First-principles data

With HSE06, we obtain for Pb₂Fe₂OS₂F₂ (I4/mmm, no. 139) (under an applied pressure of 6 GPa) a net magnetic moment μ of 0.89 Bohr magnetons per atom. Calculations on Cu3Au-type Mn₃Ge with SCAN+rVV10 yield a net magnetic moment μ of 2.19 Bohr magnetons per atom. As measured, Mn3Ge (D0_22, I4/mmm) has a saturation moment per atom of 0.23 μB (298 K, composition Mn3.4Ge). Calculations on eta-Mn₃N₂ (I4/mmm, no. 139) (+3% biaxial strain parallel to (001)) with r2SCAN yield a net magnetic moment μ of 0.00 Bohr magnetons per atom. Calculations on NdInO (P4/nmm) with HSE06 yield a net magnetic moment μ of 1.02 Bohr magnetons per atom. Calculations on CoMn (Pm3̄m, no. 221) with LDA (VWN) yield a net magnetic moment μ of 1.99 Bohr magnetons per atom. Calculations on MnVF₆ (R3̄, no. 148) with WC yield a net magnetic moment μ of 0.75 Bohr magnetons per atom. With r2SCAN+rVV10, we obtain for La4Ti2MgZnN2 (I4/mmm) a net magnetic moment μ of 0.31 Bohr magnetons per atom. With r2SCAN0, we obtain for VZnBr₄ (C2/m, no. 12) (remark: not the ground state) a net magnetic moment μ of 0.50 Bohr magnetons per atom. Calculations on NaLi₂MoF₆ (R3̄, no. 148) (+1.5% [0001] uniaxial strain) with HSE06 yield a net magnetic moment μ of 0.30 Bohr magnetons per atom. Calculations on W₃Co (Pm3̄n, no. 223) with PBEsol yield a net magnetic moment μ of 0.28 Bohr magnetons per atom. With SCAN+rVV10, we obtain for LaTi₂SnC (P4/mmm, no. 123) a net magnetic moment μ of 0.47 Bohr magnetons per atom. Calculations on FePt2Ni (P4/mmm) (-1.5% uniaxial strain along [001]) with HSE06 yield a net magnetic moment μ of 1.43 Bohr magnetons per atom. With OFR2, we obtain for Cr₂WNi₉ (P3̄m1, no. 164) a net magnetic moment μ of 0.52 Bohr magnetons per atom. With LDA, we obtain for ZrTiVS₆ (P3m1, no. 156) (in the ZrTiSnS₆ lattice) a net magnetic moment μ of 0.11 Bohr magnetons per atom. Calculations on gamma′-Ni₃Al (uniaxial strain ∥ [001]: +2%, transverse dimensions constant) with PBEsol yield a net magnetic moment μ of 0.18 Bohr magnetons per atom. In experiments on unstrained Ni3Al (Pm-3m), the saturation moment per atom is 0.0563 μB (magnetization measurement). With WC, we obtain for Ni₅Si (C2/m, no. 12) a net magnetic moment μ of 0.00 Bohr magnetons per atom.